Computed values

GeO2 in P43212 / DFT-LDA (remark: doubtful: it includes the strain energy of another functional's geometry) / E_form: -1.85 eV/atom [lab value: GeO2 (phase not stated): formation enthalpy -538 kJ/mol (298 K)]
β-cristobalite SiO2 in I-42d, (110) surface, 10.6 Å film / r2SCAN+D4 / calculated VBM–CBM gap: 4.37 eV [lab value: bulk SiO2 (amorphous, fused silica): band gap 9.0 eV (298 K)]
Ge2SeS in Pm, monoclinic / DFT-LDA (remark: doubtful: it includes the strain energy of another functional's geometry) / E_mix (ref. GeSe and GeS, both R3m): 9.417 meV per atom
ZnMgO2 in P4/mmm, tetragonal / GGA-PBEsol / highest Gamma-point phonon wavenumber of the calculated cell: 498.6 cm^-1 / E_mix (ref. ZnO and MgO, both Fm-3m): -8.220 meV per atom
(001) AuNa2KO2 surface in Pnnm, orthorhombic, t_film = 5.9 Å / HSE06@PBE / calculated direct gap Eg,dir: 2.315 eV
MoWS4 in Cm, monoclinic / r2SCAN+D3(BJ) / length of lattice vector a: 12.46 Å / cell parameter along the b axis: 3.171 Å / lattice parameter c: 10.99 Å / density: 6.312 g cm⁻³ / average nearest-neighbor distance: 2.400 Å / lattice parameter β (conventional cell): 98.46 degrees
A15 SnTa3, substitutional In on the Sn site (InSn), 25% In substitution / revTPSS (remark: doubtful) / mean density of states in a window of roughly ±0.4 eV centred on EF: 0.994 states/eV per atom
(110) full-Heusler Ni2MnGe surface, t_film = 8.2 Å / DFT-LDA / WF: 4.46 eV
LiAgSe in F-43m, cubic / PET-OMat-S (machine-learned potential) / polycrystalline shear modulus in the Voigt-Reuss-Hill approximation: 9.65 GPa / polycrystalline Young's modulus (Hill): 27.13 GPa / C11: 57.83 GPa / C12: 42.88 GPa / C44: 11.45 GPa
K2ICl in P4/mmm, tetragonal / PBE+SOC / cell volume per atom: 40.0 Å³ per atom
(100) TiHfSi2 surface in Pmn21, orthorhombic, t_film = 5.5 Å / r²SCAN / mean density of states in a window of roughly ±0.2 eV centred on EF: 0.446 states/eV per atom
NiPdSi2 in Pmc21, orthorhombic / GGA-PBE / length of lattice vector a: 3.397 Å / cell parameter along the b axis: 5.931 Å / lattice parameter c: 5.411 Å / density: 6.740 g cm⁻³ / average nearest-neighbor distance: 2.349 Å / min. internuclear distance: 2.325 Å